[r²SCAN+rVV10] La4Sr3Te8 in C2/m: ⟨q_Bader⟩(Sr) = 1.44 e, ⟨q_Bader⟩(La) = 1.65 e, ⟨q_Bader⟩(Te) = -1.37 e